Calculated properties

| Formula | Space group | System | Theory | Volume per atom [A^3/atom] |
|---|---|---|---|---|
| Cs2H2Te | C2/c, #15 | - | PBEsol | 33.6 |
| TaMo4 | C2/m, #12 | - | MACE-MPA-0 (machine-learned potential) | 16.2 |
| SrLaPt2P2 | P-3m1, #164 | (0001) plane strained biaxially by -2% | PET-OMat-S (machine-learned potential) | 21.4 |
| Co2Cu4AgNi | Pmm2, #25 | - | PBEsol | 11.7 |